Within HSE06, boron at an interstitial site (Bᵢ) in germanium (defect charge of -1) (remark: rough, as its electronic state depends on the k-points) is found to have a minimum principal value of the onsite force-constant tensor Φii of the boron atom of 8.0 eV/Å², an on-site force constant of B along the intermediate principal axis of 8.4 eV/Å² and a maximum principal value of the onsite force-constant tensor Φii of the boron atom of 21.0 eV/Å². Within r2SCAN, a boron dopant on a silicon site (B_{Si}) in beta-silicon nitride in P6₃/m, No. 176 (charge-neutral, 1 unpaired spin) is found to have a minimum principal value of the onsite force-constant tensor Φii of the boron atom of 11.0 eV/Å², an on-site force constant of B along the intermediate principal axis of 23.5 eV/Å² and a maximum principal value of the onsite force-constant tensor Φii of the boron atom of 23.8 eV/Å². Boron at an interstitial site (Bᵢ) in wurtzite beryllium oxide (defect charge of +3) was studied in PBEsol, where its minimum principal value of the onsite force-constant tensor Φii of the boron atom equals 23.0 eV/Å², its on-site force constant of B along the intermediate principal axis equals 30.0 eV/Å² and its maximum principal value of the onsite force-constant tensor Φii of the boron atom equals 33.6 eV/Å².